Calculated properties

formula	space group	case	functional	remark	result
gas-phase reaction SnCl3(OSiH3) → SnCl2(OSiH3) + Cl	-	-	ωB97M(2)//PBE0-D3(BJ)	-	bond dissociation enthalpy at 298 K 356.3 kJ/mol
TeZn	F-43m	nickel dopant on a zinc site (Ni_Zn)	HSE06	-	distance from the Ni atom to its nearest neighbour, Te (charge 0) 2.58 Å; displacement of the Ni atom from the lattice site (charge 0) 0.11 Å; distance from the Ni atom to its nearest neighbour, Te (charge -1) 2.55 Å; displacement of the Ni atom from the lattice site (charge -1) 0.05 Å
P in place of one Al atom 2.4 Å below the Al(111) surface	-	-	BEEF-vdW on rescaled rev-vdW-DF2 geometries	the same calculation in rev-vdW-DF2 missed its lab check on pure metals	substitution energy (P taken from gaseous PH3 minus 3/2 H2, Al returned to solid Al) 0.35 eV; segregation energy (from the like site 4.7 Å deep, negative if this site is favored) -0.02 eV
CF3COOH adsorbed on bare θ-TaN(0001), ending in Ta	-	adsorbed without dissociation, 1.12/nm²	vdW-DF2	the same calculation in r2SCAN+rVV10 missed its lab check; the surface is metastable, as it has a lower form; at best metastable, as a reacted form is lower in r2SCAN+rVV10	adsorption energy (negative if bound) -2.27 eV
NiCl3(OH)(H2O)²⁻ (aq)	-	distorted trigonal bipyramidal, triplet	ωB97M-V/SMD//B3LYP-D4 with no outer waters	a species may have a lower form	HOMO energy -8.814 eV; LUMO energy (may be a diffuse state) 0.809 eV; continuum solvation energy -771.4 kJ/mol; dipole moment (about the center of mass) 4.84 D
gas-phase reaction AlCl2(StBu) → AlCl2 + StBu	-	-	ωB97M-V//PBE0-D3(BJ)	not checked against measurements	bond dissociation enthalpy at 298 K 377.9 kJ/mol; Gibbs energy of reaction at 298 K and 1 bar 324 kJ/mol; Gibbs energy of reaction at 500 K and 1 bar 285 kJ/mol; Gibbs energy of reaction at 700 K and 1 bar 246 kJ/mol
F-containing a-HfO2 with 3.3 HF/nm² adsorbed (rearranged structure)	-	removal of one surface atom as H2O(g), surface unit cell of 1.20 nm²	HSE06//r²SCAN+rVV10	not checked against measurements; a rebuilt layer, which a real surface needn't reach; an upper bound; one patch of a glass that a learned potential made	removal energy (at the easiest site found, with any ligands taken from the surface) 1.26 eV
(101) surface of α-cristobalite SiO2 with a single-silanol density of 4.9 nm⁻²	-	O atom (in C4H11O3Si; bonded to C and Si; accepting an H bond from O) of the adsorbed product of the step O-Si(OEt)3* + H2O → O-Si(OH)(OEt)2* + EtOH (earlier: Si(OEt)4 binds at O-H and loses OEt as EtOH), θ = 0.61 nm⁻²	r²SCAN ΔSCF on r²SCAN+rVV10 geometries	not checked against measurements; the product may have lower forms	core-level O 1s binding-energy shift (relative to O bonded to C and Si in gaseous Si(OEt)4) 0.64 eV; initial-state part of the O 1s shift (relative to O bonded to C and Si in gaseous Si(OEt)4) 1.23 eV; final-state (screening) part of the O 1s shift (relative to O bonded to C and Si in gaseous Si(OEt)4) -0.59 eV
low-density non-crystalline InGaZnO4 (mass density 5.24 g/cm³)	-	In atom (neighbours O at 2.01, 2.06, 2.13 and 2.13 Å; nearest metal In at 3.17 Å; 2.3 Å from the defect) at an O vacancy (charge +1; the missing O was bonded to 2 In and 1 Zn; nearest metals Zn at 1.9 Å, In at 2.3 Å, In at 2.5 Å, Ga at 3.1 Å and Ga at 3.8 Å)	r2SCAN	a learned potential made the glass; this form is never the stable one in HSE06	net s spin on the atom (in its PAW sphere) 0.012 electrons; net p spin on the atom (in its PAW sphere) 0.006 electrons; net d spin on the atom (in its PAW sphere) 0.005 electrons
thermal ALD of Ir on Ir(111) from IrCl(CO)3, then O2, then CH3OH	-	doses: 10 Pa for 2 s then 100 Pa for 10 s then 100 Pa for 10 s, with 5 s purges	a mean-field microkinetic model on optB88-vdW//rev-vdW-DF2 (worse than guessing on published processes)	this model missed its lab check; the model has no sink for the precursor's carbon, so any that stays limits growth; near this end, growth may be false, as it's under a layer whose volatility is assumed	lowest temperature of the ALD window (scanned from 50 to 400 °C) 175 °C
surface reaction Al(CH3CH(CH2)CH3)2(ads) + CuI(ads) → Al(CH3CH(CH2)CH3)2I(ads) + Cu(ads) on θ-CuAl2(001) with Al termination	-	-	harmonic transition-state theory on RPBE//rev-vdW-DF2	the surface itself rearranges; the barrier may be too low, as DFT didn't follow the whole path	log10 of the backward rate constant in s⁻¹ (300 °C, per site at unit coverages) 5.7
aqueous reaction with reactants HF and Te(GeH3)(GeH2OH) and products TeH(GeH3) and GeH2F(OH)	-	undissociated solutes at 1 mol L⁻¹ in pure water, no explicit solvent molecules	LC-ωPBE-D3(BJ)/SMD//B3LYP-D4	checked against only a few measurements; the continuum hydrates HF too weakly	Gibbs energy of reaction at 25 °C -10.7 kJ/mol
anatase TiO2 co-doped with 2 Al on Ti and 2 F on O sites per 8 formula units	-	relaxed to zero stress, lowest-energy configuration sampled, SG P2221	r²SCAN+rVV10	not checked against measurements	effective coordination number of Al 5.8; largest displacement of Al from its ideal site 0.12 Å; largest displacement of O from its ideal site 0.15 Å; largest displacement of F from its ideal site 0.21 Å
gas-phase dissociation BMe(NMe3)⁺ → B(NMe3) + CH3⁺	-	-	ωB97M-V//ωB97X-D3(BJ)	not checked against measurements	dissociation energy at 0 K 8.09 eV
the gas-phase dissociation SiH(NH2)3 → SiH(NH2)2 + NH2	-	-	PBE0-D3(BJ)//ωB97X-D3(BJ)	not checked against measurements	bond dissociation energy at 0 K 4.53 eV
the reaction CHOH* → COH* + H* on Mo(111)	-	-	harmonic transition-state theory on rev-vdW-DF2	this method missed its lab check on barriers	log10 of the forward rate constant in s⁻¹ (200 °C) 10.6; log10 of the forward rate constant in s⁻¹ (300 °C) 11.0; log10 of the forward rate constant in s⁻¹ (400 °C) 11.4; log10 of the backward rate constant in s⁻¹ (300 °C, per site at unit coverages) 5.5
gas-phase reaction Al(CH3)3 + Si(OH)3(Si(OH)3) → Al(Si(OH)3)(CH3)2 + Si(OH)3(CH3)	-	second reactant: a molecular model of an oxygen vacancy, which is an Si-Si bond; surface modeled: silica	CCSD(T)//ωB97X-D3(BJ)	not checked against measurements; the pair has a much lower bound form, so the molecule may stay on the site instead	reaction enthalpy at 298 K -8.8 kJ/mol
gas-phase reaction Rh(acac)3 → Rh(acac)2(CH3) + CH3C(O)CHCO	-	acac: acetylacetonate	r²SCAN+rVV10//PBE0-D3(BJ)	the same calculation in ωB97M-V missed its lab check on main-group barriers; a bond opens before this saddle, over an unknown barrier	activation enthalpy at 298 K (one step) 224.5 kJ/mol
B-O5Ta2	-	scandium dopant on a tantalum site (Sc_Ta)	r2SCAN	-	unpaired electrons (charge 0) 0.0; unpaired electrons (charge -1) 1; unpaired electrons (charge -2) 0.0; local moment on the Sc atom (charge -1, in its PAW sphere) -0.01 μB
gas-phase reaction CH3F → CHF + H2	-	-	transition-state theory on CCSD(T)//ωB97M-V with Lindemann falloff	the same calculation in ωB97M-V missed its lab check on main-group rates	log10 of the rate constant in s⁻¹ (300 °C, in 100 Pa of N2) -23.9
substitutional N_O in a TiN(111)/o-Hf0.5Zr0.5O2/TiN(111) stack	-	at interface 1, 1.1 Å away from the last atomic plane of the electrode, bonded to 3×Ti and 1×Zr, 6.3×10¹³ cm⁻²	HSE06	one site in one model; run without spin; not checked against measurements	formation energy at the electrode's Fermi level (against N2 molecules and O2 molecules) 2.29 eV
gas-phase dissociation ZnEt2(NH3) → ZnEt2 + NH3	-	-	ωB97M-V//ωB97X-D3(BJ)	not checked against measurements	bond dissociation energy at 0 K 0.33 eV
gas-phase reaction Sb(NMe2)3 + HF → SbF(NMe2)2 + HNMe2	-	-	transition-state theory on ωB97M-V//PBE0-D3(BJ)	not checked against measurements; the reactants first form a complex; the barrier from the reactants' complex may be much higher	log10 of the rate per molecule in s⁻¹ under 100 Pa of the co-reactant (200 °C) 6.9; log10 of the rate per molecule in s⁻¹ under 100 Pa of the co-reactant (300 °C) 6.2; log10 of the rate per molecule in s⁻¹ under 100 Pa of the co-reactant (400 °C) 5.6
amorphous In-Ga oxide (In:Ga = 1:1)	-	In atom (bonded to 5 O and 1 H; to 6 O without the defect; 2.03 Å from the defect) at interstitial H (charge -1; as H on metal; nearest metals Ga at 1.7 Å, In at 2.0 Å, In at 2.7 Å, Ga at 3.0 Å and In at 3.6 Å)	r2SCAN	not checked against measurements; a learned potential made the glass; usually not the lowest form at this charge; without the cell's charged background, about 0.2 eV higher per unit of positive charge; with the core hole its sign may differ	initial-state In 1s binding-energy shift (relative to its element's mean in the defect-free film) 0.57 eV; initial-state In 1s binding-energy shift (relative to the same atom without the defect) 0.47 eV
amorphous In-Ga oxide (In:Ga = 3:1)	-	In atom (bonded to 6 O; 3.64 Å from the defect) at interstitial H (charge +1; as a hydroxyl; nearest metals Ga at 2.5 Å, In at 2.7 Å, Ga at 2.9 Å, Ga at 3.2 Å and In at 3.2 Å)	HSE06 on r²SCAN geometries	such values missed their lab check, which had only other elements; a learned potential made the glass	quadrupole coupling C_Q of ¹¹⁵In 129 MHz
Ni3Sn	Pmmn	r2SCAN structure, axes a < c < b	r²SCAN + Boltzmann transport with a constant mean free path	this method missed its lab check; the mean Hall coefficient's sign depends on the scattering that is assumed; the bands' parts of the mean Hall coefficient nearly cancel, so unequal scattering could change even its sign	ordinary weak-field Hall coefficient at 295 K (negative if electron-like) (field along a) -0.182 ×10⁻¹⁰ m³/C; ordinary weak-field Hall coefficient at 295 K (negative if electron-like) (field along b) -1.80 ×10⁻¹⁰ m³/C; ordinary weak-field Hall coefficient at 295 K (negative if electron-like) (field along c) 0.588 ×10⁻¹⁰ m³/C; ordinary weak-field Hall coefficient at 295 K (negative if electron-like) (averaged over directions) -0.465 ×10⁻¹⁰ m³/C
bare AlN(10-10)	-	C atom (in C5H7O2; bonded to 2 C and O) of reacted acetylacetone (enol) (split into C5H7O2 (on Al and N) and H (on N)), coverage 1.08 per nm²	r²SCAN+rVV10	other products may be lower	shortest bond length C-C 1.34 Å; longest bond length C-C 1.49 Å; bond length C-O 1.37 Å; height above the adsorbate-free surface's top heavy atom 2.5 Å
gaseous MoCl4(OiPr)	-	name: tetrachloro(isopropoxo)molybdenum	PBE0-D3(BJ)//ωB97X-D3(BJ)	not checked against measurements	vertical ionization energy 8.67 eV; vertical electron affinity 2.93 eV; adiabatic electron affinity 3.48 eV; anion vertical detachment energy 3.79 eV
pre-fluorinated monoclinic ZrO2(-111) (rearranged, F-bearing) that has lost 3.0 O/nm² and gained 2 F in place of each lost atom	-	surface unit cell of 1.33 nm²	r²SCAN+rVV10	a rebuilt layer, which a real surface needn't reach	mean Bader charge before the modification (surface Zr bonded to 1 F of the added atoms) 2.75 e; mean Bader charge after the modification (surface Zr bonded to 1 F of the added atoms) 2.76 e; mean length of the intact back bonds to F, O before the modification (surface Zr bonded to 1 F of the added atoms) 2.149 Å; mean length of the intact back bonds to F, O after the modification (surface Zr bonded to 1 F of the added atoms) 2.157 Å
monoclinic P21/c ZrO2 with 6.25% cation-site Pb doping and 3.12% of O sites vacant for charge compensation	-	fully relaxed Zr30Pb2O62 supercell, one special quasi-random structure	r²SCAN+rVV10	-	density 6.076 g/cm³; effective polar phonon frequency 330 cm-1
amorphous In-Zn mixed oxide with a molar In-to-Zn ratio of 1:2	-	In atom (bonded to 5 O; 3.83 Å from the defect) at an O vacancy holding one H (charge -1; as H on metal; the missing O was bonded to 1 In and 2 Zn; nearest metals Zn at 1.8 Å, Zn at 2.0 Å, In at 2.2 Å, In at 3.2 Å and Zn at 3.3 Å)	r2SCAN	not checked against measurements; a learned potential made the glass; it may ionize in a larger cell; metals trap two of the electrons, and in HSE06 such forms are almost never as stable as charge +1; without the cell's charged background, about 0.2 eV higher per unit of positive charge; with the core hole its sign may differ	initial-state In 1s binding-energy shift (relative to its element's mean in the defect-free film) 0.13 eV; initial-state In 1s binding-energy shift (relative to the same atom without the defect) 0.10 eV
amorphous Al2O3 with 7.2 OH groups/nm²	-	surface O atom (bonded to H and 2 Al; donating an H bond to O; 2.6 Å below the adsorbate-free surface's top heavy atom) beside intact adsorbed ZrCl4, θ = 0.90 nm⁻²	PBEsol ΔSCF on r²SCAN+rVV10 geometries	its lab check passed, but had no case like this; one small patch, and a learned potential made the glass; the surface is metastable, as it has a lower form; a bond of the surface opens	core-level O 1s binding energy (from the vacuum level of the adsorbate-free surface, calibrated to one measured line) 537.78 eV; core-level O 1s binding-energy shift (relative to the substrate's own line) 1.74 eV